Calculated properties

[PBE+D3(BJ)] hexagonal ordered W0.5Mo0.5Se2 (P-6m2), +0.75% biaxial strain in the (0001) plane: lattice strain Δd/d0 of the (0001) planes = -0.292 %
[DFT (PBEsol)] hexagonal ScMg2Se3F (P-6m2), +3% biaxial strain in the (0001) plane: lattice strain Δd/d0 of the (0001) planes = -1.793 %
[DFT (PBEsol)] rhombohedral ZrTa4C5 (R-3m), +3% biaxial strain in the (0001) plane: lattice strain Δd/d0 of the (0001) planes = -2.049 %
[DFT (PBE)] hexagonal ZrCuPb (P6_3/mmc), +2.4% biaxial strain in the (0001) plane: lattice strain Δd/d0 of the (0001) planes = -2.103 %